Calculated properties

formula  space group  system  theory  remark  result
bond scission in SiH2Cl2* yielding SiHCl2* + H* on Si-terminated HfSi(210) (axes chosen so that b < c < a)  -  -  harmonic transition-state theory on rev-vdW-DF2  this method missed its lab check on barriers; it probably has a faster way to split  log10 of the rate constant of the forward reaction in s⁻¹ at 200 °C 11.5; log10 of the rate constant of the forward reaction in s⁻¹ at 300 °C 11.8; log10 of the rate constant of the forward reaction in s⁻¹ at 400 °C 12.0; log10 of the reverse reaction rate per site in s⁻¹ at unit coverages and 300 °C 9.8; log10 of the reaction probability per gas-surface collision at 300 °C 0.0
Pca2₁ ZrO2 with 12.5% Sn on the cation sites  -  σ = 0, Zr28Sn4O64 SQS (one configuration), monodomain, direction 1 = longest axis, direction 3 = +P defined from the fluorite structure  DFT-PBEsol  not checked against measurements  stress-form piezoelectric constant (e33) -2.32 C m⁻²; stress-form piezoelectric constant (e31) -3.02 C m⁻²; stress-form piezoelectric constant (e32) -2.25 C m⁻²; stress-form piezoelectric constant (e15) -0.40 C m⁻²; stress-form piezoelectric constant (e24) 0.53 C m⁻²
gaseous Et2O  -  name: diethyl ether  ωB97X-D3(BJ)  -  sum of Hirshfeld atomic charges within each CH3 group 0.02 e; sum of Hirshfeld atomic charges within each CH2 group 0.07 e; net atomic charge of oxygen in the Hirshfeld scheme -0.18 e
wurtzite AlN  P63mc  Na on Al's site, charge -2, no free-carrier scattering, 1e20 defects/cm³, 300 K, relaxation-time approximation  HSE06 (partly with r2SCAN force constants) + T-matrix and Boltzmann transport  the same calculation in r2SCAN missed its lab check on dopants that give free carriers; the defect's scattering is probably a little low  frequency at which the cumulative κL reaches 50% of its total 3.3 THz; phonon mean-free-path threshold below which 50% of heat conduction occurs 560 nm
amorphous Ga2O3  -  14 non-hydroxyl O atoms (those within 4 Å of the defect) at interstitial H (charge +1; as a hydroxyl; nearest metals Ga at 2.3 Å, Ga at 2.4 Å, Ga at 2.5 Å, Ga at 2.7 Å and Ga at 3.1 Å)  DFT (r2SCAN)  not checked against measurements; a learned potential made the glass; without the cell's charged background, about 0.2 eV higher per unit of positive charge  initial-state contribution to the mean oxygen 1s binding-energy shift from the same atoms in the absence of the defect 0.17 eV
hexagonal GeO2  -  Ru_Ge  hybrid DFT (HSE06)  less sure for a partly filled d or f shell; the host's gap may be too narrow  (+2/+1) double donor level above the valence band 1.50 eV; (+2/+1) double donor level below the conduction band 4.35 eV; (+1/0) donor level above the valence band 2.79 eV; (+1/0) donor level below the conduction band 3.06 eV; (0/−1) acceptor level above the valence band 4.84 eV; (0/−1) acceptor level below the conduction band 1.02 eV
gas-phase dissociative electron attachment e⁻ + GaMe(CF3) → GaMe + CF3⁻  -  -  ωB97M-V//ωB97X-D3(BJ)  not checked against measurements  minimum energy thermochemically required for the reaction at 0 K -0.39 eV
an isolated pair of neutral Si and Sn atoms  -  lowest electronic state found, relative to the separate atoms  scalar-relativistic CCSD(T)  not checked against measurements  two-body interaction energy at 2.2 Å separation -2.147 eV
antipolar orthorhombic (Pbca) HfO2 with Sr on 3.12% of the cation sites and compensating vacancies on 1.56% of the O sites  -  clamped to the polar phase's (111) plane at 0% biaxial strain, in its own lowest orientation, one quasi-random Hf31SrO63 cell  r2SCAN+rVV10  not checked against measurements  total energy difference with respect to the Pca2_1 ferroelectric film -18.4 meV per formula unit
4H-SiC  P6_3mc  C_i–O_i pair, 4H polytype, charge +1, Cs symmetry, atom: the defect's O, with 1 C and 2 Si as neighbours  DFT (r2SCAN)  -  largest eigenvalue of the on-site force-constant matrix (all other atoms held fixed) 54.5 eV/Å²; on-site force constant along the intermediate principal axis (all other atoms fixed) 27.2 eV/Å²; self-force constant along the softest principal axis with the rest of the lattice frozen 5.58 eV/Å²
gaseous AuCl(PMe3)⁻  -  doublet, in loosely held pieces, anion of: chloro(trimethylphosphine)gold  ωB97X-D3(BJ)  the ion is at best metastable  d(Au–Cl) 2.424 Å; d(Au–P) 4.693 Å
amorphous Al2O3 surface with an OH density of 7.2 nm⁻²  -  MoO2Cl2 adsorbed on a full inhibitor layer of bis(dimethylamino)dimethylsilane (bound by SiMe2(NMe2)2 + H* → SiC4H12N* + C2H7N; 1.8 per nm²), 1.11 nm² supercell, gas pressure 10 Pa  transition-state theory on rev-vdW-DF2//r2SCAN+rVV10  not checked against measurements; one patch of a glass that a learned potential made; the slab has a lower form; with estimated vibrations  base-10 logarithm of the equilibrium fractional coverage of the intact adsorbate at 400 °C, without reactions -4.7
AbA BcB CaC BcB stacked WS2 multilayer (layer number N = 4)  -  bottom-up stacking notation, uppercase anions  DFT (LDA)  not checked against measurements; the LDA lacks long-range dispersion  interlayer E_bind (per interface) 12.11 meV/Å^2
As dangling bond with one As, one Ga and one In back-bond near the Al2O3/As-terminated In0.5Ga0.5As(001) interface  -  1.3 Å into the In0.5Ga0.5As from interface 1, the upper As-terminated (001) face of In0.5Ga0.5As against Al2O3, total charge 0, reaction: As-H + H2O → As-OH + H2  r2SCAN+rVV10  one path at one site in one model; an end point may not be fully relaxed; not checked against measurements  EIS − [E(neutral passivated site) + E(H2O, gas)] -0.62 eV
a-In–Ga–Zn–O with cation ratio In:Ga:Zn = 4:1:1  -  In atom (bonded to 5 O; to 6 O without the defect; 2.57 Å from the defect) at an O vacancy (charge +2; the missing O was bonded to 3 In and 1 Zn; nearest metals In at 2.4 Å, In at 2.6 Å, Zn at 2.6 Å, In at 2.7 Å and In at 3.3 Å)  DFT (r2SCAN)  not checked against measurements; a learned potential made the glass; without the cell's charged background, about 0.2 eV higher per unit of positive charge; with the core hole its sign may differ  ΔEB(In 1s, initial state) with respect to the pristine-film In average 0.19 eV; In 1s BE shift (initial state only, same atom, defective minus pristine) 0.30 eV
t-Hf0.5Zr0.5O2:Sc (P42/nmc) with 6.25% Sc on the cation sublattice and 1.56% charge-compensating V_O on the O sublattice  -  film constrained in plane to the (111) net of the polar phase, biaxially strained by +1%, own lowest-energy orientation, alloy modeled by one Hf15Zr15Sc2O63 SQS  r2SCAN+rVV10  not checked against measurements  smallest pseudocubic lattice constant 5.084 Å; intermediate pseudo-cubic cell parameter 5.085 Å; long-axis lattice parameter of the pseudocubic cell 5.188 Å
monoclinic HfZrO4  Pc  Ga_Hf–H_i pair, defect with net charge -2 in the polar orthorhombic polymorph, (001) planes occupied alternately by hafnium and zirconium  DFT (r2SCAN)  such values missed their lab check  initial-state O 1s core-level binding energy shift relative to the pristine crystal for an atom 3.1 Å from the defect center -0.25 eV; initial-state O 1s core-level binding energy shift relative to pristine bulk for an atom 3.3 Å from the defect center (3rd highest value among 3 inequivalent site types at that distance) -0.47 eV; oxygen 1s initial-state chemical shift in binding energy, referenced to the perfect lattice, for the atom with the 2nd highest value among 3 distinct kinds lying 3.3 Å from the centre of the defect -0.38 eV; initial-state O 1s core-level binding-energy shift relative to the perfect crystal (single atom 3.3 Å from the defect center, highest value among 3 inequivalent sites at that distance) -0.06 eV; initial-state O 1s core-level binding energy shift relative to the pristine crystal for an atom 3.4 Å from the defect center -0.50 eV; initial-state O 1s core-level binding energy shift relative to the pristine crystal for an atom 3.5 Å from the defect center -0.82 eV
the gas-phase reaction Nb2Cl10 → 2 NbCl5  -  -  ωB97M-V//PBE0-D3(BJ)  not checked against measurements  enthalpy of dissociation at 298 K 55.2 kJ mol⁻¹
amorphous TiO2 with 4.1 OH per nm²  -  reaction O-H* + Ru(EtCp)2 → O-Ru(EtCp)* + EtCpH (Ru(EtCp)2 = bis(ethylcyclopentadienyl)ruthenium) at a full inhibitor layer of aniline (bound by aniline + OH* → C6H6N* + H2O; 2.7 per nm²), less one molecule per cell,, 1.46 nm² cell  optB88-vdW//r2SCAN+rVV10  not checked against measurements; one patch of a glass that a learned potential made  adsorbed-product state energy with respect to the isolated reactants -0.83 eV
gaseous TaMeCl2⁺  -  cation of: dichloro(methyl)tantalum  ωB97M-V//ωB97X-D3(BJ)  -  GS spin multiplicity 2
amorphous InGaZnO4  -  Zn atom (neighbours O at 1.99, 1.99, 1.99 and 2.00 Å; nearest metal Zn at 2.81 Å; 4.59 Å from the defect) at an O vacancy (charge +1; the missing O was bonded to 1 In, 1 Ga and 2 Zn; nearest metals Ga at 1.9 Å, Zn at 2.3 Å, In at 2.4 Å, Zn at 2.4 Å and In at 3.6 Å)  LAK on r2SCAN geometries  not checked against measurements; a learned potential made the glass; it may ionize in a larger cell; the isotropic part lacks core polarization; this form is never the stable one in HSE06  isotropic ⁶⁷Zn hyperfine coupling constant 18.4 MHz; smallest-magnitude principal component of the zinc-67 hyperfine interaction 17.6 MHz; ⁶⁷Zn hyperfine coupling Ayy (intermediate-magnitude principal value) 17.8 MHz; largest-magnitude principal value of the ⁶⁷Zn hyperfine tensor 19.9 MHz
Ir(cyclo[CH2CHCHCHCHCH])(MeCp) adsorbed on Ir(211)  -  -  rev-vdW-DF2  this method missed its lab check; a pose with a barely broken bond is lower; some starts fell apart, so it may be short-lived  E_form (ref. Ir(s), CH4(g), H2(g)) 8.20 eV
beta-Si3N4  P63/m  B on Si's site next to C on Si's site, in its lowest form at each charge  hybrid DFT (HSE06)  not checked against measurements  relaxation volume in charge state +1 with the Fermi level at the valence band maximum -10.4 Å^3; relaxation volume for q = +1, EF at the CBM -8.2 Å^3
zero-bias MIM junction of FE Hf0.5Zr0.5O2(001) (Pca2_1) with Mo(110) on both sides  -  8 cation planes thick, ordered alloy, bcc Mo strained to fit the film, abrupt single-domain model, polarization counted from cubic fluorite, polarized from bottom to top, with one O vacancy between cation planes 4 and 5 from the bottom, on a site that is threefold in the bulk, one per 79 Å², neutral cell, planes counted from the interface that the polarization points away from  r2SCAN+rVV10  not checked against measurements  electronic density of states D(EF) in cation layer 1 0.098 per eV per cation; electronic density of states D(EF) in cation layer 2 0.0063 per eV per cation; electronic density of states D(EF) in cation layer 3 0.011 per eV per cation; electronic density of states D(EF) in cation layer 4 0.10 per eV per cation; electronic density of states D(EF) in cation layer 5 0.054 per eV per cation; electronic density of states D(EF) in cation layer 6 0.0043 per eV per cation